| Crystal | Space group | Theory | Result |
|---|---|---|---|
| Ag$_2$MgSiSe$_4$ | Pc | the study of doping limits (r2SCAN+rVV10, against HSE06's band edges) | p-type pinning level E$_{pin}$ − E$_{VBM}$ 0.40 eV; n-type dopability limit below the conduction-band minimum (CBM) 1.00 eV |
| Pb$_2$Sb$_2$Te$_5$ | P-3m1 | the study of doping limits (r2SCAN+rVV10, against HSE06's band edges) | p-type pinning level E$_{pin}$ − E$_{VBM}$ -0.02 eV; n-type dopability limit below the conduction-band minimum (CBM) 0.43 eV |
| ZnGa$_2$GeN$_4$ | Pmn2$_1$ | the study of doping limits (r2SCAN, against HSE06's band edges) | p-type pinning level E$_{pin}$ − E$_{VBM}$ 1.79 eV; n-type dopability limit below the conduction-band minimum (CBM) 0.46 eV; larger of the doping-limit offsets E$_C$ − E$_{lim}$(n) and E$_{lim}$(p) − E$_V$ 1.79 eV |
| γ-calcium sulfate | P6$_2$22 | the study of doping limits (r2SCAN, against HSE06's band edges) | p-type pinning level E$_{pin}$ − E$_{VBM}$ 0.90 eV; n-type dopability limit below the conduction-band minimum (CBM) 1.90 eV; lower of the n-type and p-type doping limits 0.90 eV |
| Mg$_2$HgSe$_3$ | Cmc2$_1$ | the study of doping limits (r2SCAN+rVV10, against HSE06's band edges) | p-type pinning level E$_{pin}$ − E$_{VBM}$ 0.30 eV; n-type dopability limit below the conduction-band minimum (CBM) 0.02 eV |
| MgZn4Se5 | I-4 | the study of doping limits (r2SCAN+rVV10, against HSE06's band edges) | p-type pinning level E$_{pin}$ − E$_{VBM}$ -0.29 eV; n-type dopability limit below the conduction-band minimum (CBM) 0.03 eV |
| zinc oxide (ZnO) | - | the study of doping limits (r2SCAN, against HSE06's band edges) | p-type pinning level E$_{pin}$ − E$_{VBM}$ 0.03 eV; n-type dopability limit below the conduction-band minimum (CBM) -1.87 eV |
| SrPH | Pnma | the study of doping limits (r2SCAN, against HSE06's band edges) | p-type pinning level E$_{pin}$ − E$_{VBM}$ 0.17 eV; n-type dopability limit below the conduction-band minimum (CBM) 0.22 eV |
| NaBa$_4$B$_3$N$_6$ | Im-3m | the study of doping limits (r2SCAN, against HSE06's band edges) | p-type pinning level E$_{pin}$ − E$_{VBM}$ 0.98 eV; n-type dopability limit below the conduction-band minimum (CBM) 0.25 eV; larger of the doping-limit offsets E$_C$ − E$_{lim}$(n) and E$_{lim}$(p) − E$_V$ 0.98 eV |
| CdSnSbP | Cc | the study of doping limits (r2SCAN, against HSE06's band edges) | p-type pinning level E$_{pin}$ − E$_{VBM}$ -0.10 eV; n-type dopability limit below the conduction-band minimum (CBM) -0.39 eV; lower of the n-type and p-type doping limits -0.39 eV |
| Zn$_3$BeS$_4$ | I-42m | the study of doping limits (r2SCAN, against HSE06's band edges) | p-type pinning level E$_{pin}$ − E$_{VBM}$ -0.21 eV; n-type dopability limit below the conduction-band minimum (CBM) 0.71 eV |
| Ag$_2$MgGeSe$_4$ | I-4 | the study of doping limits (r2SCAN+rVV10, against HSE06's band edges) | p-type pinning level E$_{pin}$ − E$_{VBM}$ 0.30 eV; n-type dopability limit below the conduction-band minimum (CBM) 0.41 eV |
| ZnS$_2$O$_6$F$_2$ | R-3 | the study of doping limits (r2SCAN+rVV10, against HSE06's band edges) | p-type pinning level E$_{pin}$ − E$_{VBM}$ 0.95 eV |
| Mg$_3$CdSe$_4$ | Pmn2$_1$ | the study of doping limits (r2SCAN+rVV10, against HSE06's band edges) | p-type pinning level E$_{pin}$ − E$_{VBM}$ 0.22 eV; n-type dopability limit below the conduction-band minimum (CBM) -0.16 eV |
| AlSiCN | Pmn2$_1$ | the study of doping limits (r2SCAN, against HSE06's band edges) | p-type pinning level E$_{pin}$ − E$_{VBM}$ 0.62 eV; n-type dopability limit below the conduction-band minimum (CBM) 0.43 eV; larger of the doping-limit offsets E$_C$ − E$_{lim}$(n) and E$_{lim}$(p) − E$_V$ 0.62 eV |
| pyroxene-type BiGaO$_3$ | - | the study of doping limits (r2SCAN, against HSE06's band edges) | p-type pinning level E$_{pin}$ − E$_{VBM}$ 1.10 eV |
| Sr$_5$La$_6$Nb$_4$O$_{24}$ | I4$_1$/a | the study of doping limits (r2SCAN, against HSE06's band edges) | p-type pinning level E$_{pin}$ − E$_{VBM}$ 1.90 eV; n-type dopability limit below the conduction-band minimum (CBM) 1.097 eV |
| Ag$_2$BeSiSe$_4$ | I-4 | the study of doping limits (r2SCAN, against HSE06's band edges) | p-type pinning level E$_{pin}$ − E$_{VBM}$ 0.04 eV; n-type dopability limit below the conduction-band minimum (CBM) 1.15 eV; larger of the doping-limit offsets E$_C$ − E$_{lim}$(n) and E$_{lim}$(p) − E$_V$ 1.15 eV |
| ErBiO3 | Ibca | the study of doping limits (r2SCAN, against HSE06's band edges) | p-type pinning level E$_{pin}$ − E$_{VBM}$ 0.54 eV; n-type dopability limit below the conduction-band minimum (CBM) 1.65 eV |
| LaB3O6 | C2/c | the study of doping limits (r2SCAN, against HSE06's band edges) | p-type pinning level E$_{pin}$ − E$_{VBM}$ 1.28 eV |
| TiSn$_7$O$_{16}$ | Pmmm | the study of doping limits (r2SCAN+rVV10, against HSE06's band edges) | p-type pinning level E$_{pin}$ − E$_{VBM}$ 0.84 eV; n-type dopability limit below the conduction-band minimum (CBM) -1.24 eV |
| Ca$_4$ZnO$_5$ | R-3m | the study of doping limits (r2SCAN, against HSE06's band edges) | p-type pinning level E$_{pin}$ − E$_{VBM}$ 0.94 eV; n-type dopability limit below the conduction-band minimum (CBM) 1.106 eV |
| LaZnSbO | P4/nmm | the study of doping limits (r2SCAN, against HSE06's band edges) | p-type pinning level E$_{pin}$ − E$_{VBM}$ -0.97 eV; n-type dopability limit below the conduction-band minimum (CBM) 0.03 eV |
| Al$_4$SiC$_4$ | Pnma | the study of doping limits (r2SCAN, against HSE06's band edges) | p-type pinning level E$_{pin}$ − E$_{VBM}$ 1.11 eV; n-type dopability limit below the conduction-band minimum (CBM) 0.48 eV |